Calculations on Al1 N1 (space group P6$_3$mc) (wurtzite-type, compressed along [0001] with transverse and shear stresses relaxed to zero) with r2SCAN meta-GGA (remark: on a coarse k-mesh that may miss the band edges) yield a band gap (at r2SCAN's highest stress) of 4.50 eV.

Calculations on an ordered alloy with carbon at a site fraction x = 1/32 on the silicon sublattice of Si (space group Fd$\bar{3}$m) (cell formula Si$_{31}$C, SG I$\bar{4}$3m, charge 0, shear plane (111), shear direction [11$\bar{2}$], other σ$_{ij}$ = 0) with HSE06 on r2SCAN geometries (remark: on a coarse k-mesh that may miss the band edges) yield a band gap (from the highest filled to the lowest empty level, so zero if the guest adds carriers, at r2SCAN's highest stress) of 0.00 eV.